Computed values

| Crystal | Theory | Remark | Result |
|---|---|---|---|
| Al(C2H5)3Cl adsorbed on the (100) facet of RuAl with Al as the terminating layer | rev-vdW-DF2 | a pose with a barely broken bond is lower; some starts fell apart, so it may be short-lived | minimum adsorbate–surface C–Al distance 2.53 angstrom; minimum adsorbate–surface Cl–Al distance 2.38 angstrom; max. Al-C bond length (adsorbate) 2.03 angstrom; maximum C-C bond length within the adsorbate 1.54 angstrom; r(Al–Cl) within the adsorbate 2.39 angstrom |
| CH3C(CH)CH on the Al/Sc-terminated (111) surface of Al3Sc | rev-vdW-DF2 | - | minimum adsorbate–surface C–Al distance 2.03 angstrom; minimum adsorbate–surface C–Sc distance 2.35 angstrom; r(C–H) within the adsorbate 1.10 angstrom; maximum C-C bond length within the adsorbate 1.51 angstrom |
| C2H5 adsorbed on the Al-terminated θ-CuAl2(001) surface | rev-vdW-DF2 | - | minimum adsorbate–surface C–Al distance 2.02 angstrom; max. C-H bond length (adsorbate) 1.11 angstrom; d_C–C of the adsorbed species 1.53 angstrom |